compound & space group & theory & result \\
\hline
silver tetrathioarsenate & Pmn2₁, #31 & r²SCAN & crystal density 4.84 g/cm³; signed distance to the hull of all other phases (positive above) -2 meV/atom; cohesive energy of the solid 3.06 eV atom⁻¹ \\
LaRu₃Ta₆ & P4/mmm, #123 & r²SCAN & crystal density 14.16 g/cm³; signed distance to the hull of all other phases (positive above) 81 meV/atom; cohesive energy of the solid 7.30 eV atom⁻¹; DOS(E_F) 0.79 per eV per atom \\